Computed values

compound & symmetry & case & method & result \\
\hline
CoNiSi4 & P4/mmm & under uniaxial strain of +2% in the [001] direction, other dimensions fixed & PBE & lowest zone-centre optic mode frequency (negative when imaginary) 172.3 1/cm \\
Cu6Hg3As4S12 & R3 & +3% uniaxial strain along [0001], other dimensions held & MACE-MPA-0+D3(BJ) (machine-learned potential) & lowest zone-centre optic mode frequency (negative when imaginary) 36.10 1/cm \\
HfSiN2 & P-6m2 & - & PET-OMat-S (machine-learned potential) & lowest zone-centre optic mode frequency (negative when imaginary) 126.0 1/cm \\
CdI2 & - & freestanding sheet & PBEsol & lowest zone-centre optic mode frequency (negative when imaginary) 51.83 1/cm \\
ordered Ga0.5Al0.5Sb & P3m1 & biaxially strained by +1% in the (11-20) plane & MACE-MPA-0 (machine-learned potential) & lowest zone-centre optic mode frequency (negative when imaginary) 51.08 1/cm \\
Hf2ZrSe6 & P-3m1 & biaxially strained by -0.8% in the (0001) plane & PBE+D3(BJ) & lowest zone-centre optic mode frequency (negative when imaginary) 20.86 1/cm \\
GeSiO4 & P2 & on the lattice of SnSiO4 & r2SCAN & lowest zone-centre optic mode frequency (negative when imaginary) 59.42 1/cm; mean electronic dielectric constant ε_∞ 2.590; direction-averaged n(0) 1.609 \\
Bi2O2Se & I4/mmm & - & PBEsol & lowest zone-centre optic mode frequency (negative when imaginary) 55.50 1/cm \\
rock-salt CsF & Fm-3m & +2% biaxial strain in the (001) plane & PBE & lowest zone-centre optic mode frequency (negative when imaginary) 80.48 1/cm \\
Bi2TiWO8 & C2 & - & PET-OMat-S+D3(BJ) (machine-learned potential) & lowest zone-centre optic mode frequency (negative when imaginary) 76.61 1/cm \\
ZrTaCN & P4/mmm & - & PBEsol & lowest zone-centre optic mode frequency (negative when imaginary) 178.8 1/cm \\
TaMoIr2 & P4/mmm & - & PBEsol & lowest zone-centre optic mode frequency (negative when imaginary) 100.4 1/cm \\
CuGaSTe & R3m & +2% uniaxial strain along [0001] & PET-MAD-S 1.6 (machine-learned potential) & lowest zone-centre optic mode frequency (negative when imaginary) 55.36 1/cm \\
NiPd2Zn & P4/mmm & - & PBEsol & lowest zone-centre optic mode frequency (negative when imaginary) 45.96 1/cm \\
PbZnSSe & R3m & - & PBE & lowest zone-centre optic mode frequency (negative when imaginary) 39.16 1/cm; mean electronic dielectric constant ε_∞ 8.763; direction-averaged n(0) 2.960 \\
nickeline (NiAs) & P63/mmc & - & PBE & lowest zone-centre optic mode frequency (negative when imaginary) 108.4 1/cm \\